Computed values

[r2SCAN-D4//ωB97X-D3(BJ)] the gas-phase dissociation CF3OCF=CF2 → CF2CFO + CF3, parent molecule: perfluoro(methyl vinyl ether) (remark: not checked against measurements): bond cleavage energy at 0 K = 1.95 eV